Task: estimate the r2SCAN+U result for Bi4Ti3O12 in I-43d.
Answer: net magnetic moment 0.00 μB/atom

Task: estimate the r2SCAN result for Li$_3$Ga$_3$Ge in No. 115.
Answer: net magnetic moment 0.00 μB/atom

Q: What does r2SCAN give for Sc2NiCu in Fm-3m?
A: The net magnetic moment is 0.00 μB/atom.

Q: What does r2SCAN+rVV10 give for Bi$_2$GaAsTe$_6$ in No. 146?
A: The net magnetic moment is 0.00 μB/atom.

Task: estimate the HSE06+D3 result for K2BaTiO4 in Pnma.
Answer: net magnetic moment 0.00 μB/atom

Task: estimate the r2SCAN+U result for MnPtO$_4$ in No. 18.
Answer: net magnetic moment 0.00 μB/atom

Q: What does r2SCAN+U give for Ba$_2$CuO$_3$ in No. 63?
A: The net magnetic moment is 0.00 μB/atom.

Task: estimate the r2SCAN+U result for Nb$_3$V$_5$O$_{20}$ in No. 85.
Answer: net magnetic moment 0.00 μB/atom

Q: What does r2SCAN+rVV10 give for RbPrCdS$_3$ in No. 63 (remark: 4f moments left out)?
A: The net magnetic moment is 0.00 μB/atom.

Task: estimate the r2SCAN result for Na$_2$AgAl$_4$Si$_2$ in No. 139.
Answer: net magnetic moment 0.00 μB/atom

Task: estimate the r2SCAN result for tetragonal zircon BiVO4 in I41/amd.
Answer: net magnetic moment 0.00 μB/atom

Q: What does r2SCAN+rVV10 give for CsBeSb in No. 139?
A: The net magnetic moment is 0.00 μB/atom.

Q: What does r2SCAN give for La$_2$InO in No. 129?
A: The net magnetic moment is 0.00 μB/atom.

Q: What does HSE06 give for TmWB$_4$ in No. 55 (remark: 4f moments left out)?
A: The net magnetic moment is 0.00 μB/atom.

Q: What does r2SCAN give for Ba$_2$PbTiO$_6$ in No. 99?
A: The net magnetic moment is 0.00 μB/atom.

Task: estimate the r2SCAN+rVV10 result for As$_4$S$_4$ in No. 121.
Answer: net magnetic moment 0.00 μB/atom